Simulation summary

non-crystalline SiO<sub>2</sub> with 4.1 surface OH groups per square nanometer, reaction O-[C3H9Si]* + TiI4 → O-TiI3* + [C3H9Si]I at a full inhibitor layer of (dimethylamino)trimethylsilane (bound by SiMe3(NMe2) + H* → SiC3H9* + C2H7N; 2.8 per nm²), 1.45 nm² of surface per supercell
functional: r2SCAN+rVV10
remark: one patch of a glass that a learned potential made; the slab has a lower form
Bader charge of the reacting O atom at the transition state: -1.53 e
Bader charge of the reacting Si atom at the transition state: 2.75 e
Bader charge of the reacting Ti atom at the transition state: 1.79 e
Bader charge of the reacting I atom at the transition state: -0.46 e

non-crystalline HfO<sub>2</sub> with 6.7 surface OH groups per square nanometer, reaction O-H* + HfCpCl3 → O-Hf(C5H5)Cl2* + HCl (HfCpCl3 = trichloro(cyclopentadienyl)hafnium) at a full inhibitor layer of acetylacetone (enol) (bound by Hacac + OH* → C5H7O2* + H2O; 3.3 per nm²), 1.19 nm² of surface per supercell
functional: r2SCAN+rVV10
remark: a surface atom is drawn up, over an unknown barrier; an unconfirmed saddle; one patch of a glass that a learned potential made
Bader charge of the reacting O atom at the transition state: -1.27 e
Bader charge of the reacting H atom at the transition state: 0.36 e
Bader charge of the reacting Hf atom at the transition state: 2.39 e
Bader charge of the reacting Cl atom at the transition state: -0.39 e

clean (100) surface of TiN, reaction [C4H7O]* + Mo(CO)6 → [C4H7O]Mo(CO)5* + CO at a full inhibitor layer of butanal (bound by butanal → C4H7O* + ½ H2; 5.6 per nm²), less one molecule per cell,, 1.78 nm² of surface per supercell
functional: r2SCAN+rVV10
remark: an unconfirmed saddle
Bader charge of the reacting O atom at the transition state: -1.24 e
Bader charge of the reacting Mo atom at the transition state: 1.43 e
Bader charge of the reacting C atom at the transition state: 1.19 e

non-crystalline Al<sub>2</sub>O<sub>3</sub> with 7.2 surface OH groups per square nanometer, reaction O-H* + MoO2Cl2 → O-MoO2Cl* + HCl at a full inhibitor layer of butylsilane (bound by SiH3(nBu) + H* → SiC4H11* + H2; 2.7 per nm²), 1.11 nm² of surface per supercell
functional: r2SCAN+rVV10
remark: one patch of a glass that a learned potential made; the slab has a lower form
Bader charge of the reacting O atom at the transition state: -1.49 e
Bader charge of the reacting H atom at the transition state: 0.49 e
Bader charge of the reacting Mo atom at the transition state: 2.60 e
Bader charge of the reacting Cl atom at the transition state: -0.58 e